low quartz (SiO2), arsenic substituting for silicon complexed with hydrogen in an interstitial position, charge -1, spin 1/2, about C1 symmetry, nucleus: O with 1 Si at 1.58 Å and 1 As at 1.92 Å, 1.92 Å from the atom with the most spin / DD-PBE0 on HSE06 geometries (remark: this charge is never the stable one) / ¹⁷O isotropic hyperfine coupling constant -17.3 MHz / ¹⁷O anisotropic hfi parameter (A∥ − a)/2 -14.4 MHz / Voronoi atomic spin population ρ 0.086 electrons
monoclinic HfO2, copper substituting for hafnium, charge 0, spin 1/2, about C1 symmetry, nucleus: O with 2 Hf at 2.06 to 2.09 Å and 1 O at 2.35 Å, with the most spin / r2SCAN on HSE06 geometries (remark: a lower, rearranged state exists; in a test radical the isotropic part was over 25% off the all-electron value) / ¹⁷O isotropic hyperfine coupling constant -88.2 MHz / ¹⁷O anisotropic hfi parameter (A∥ − a)/2 -111 MHz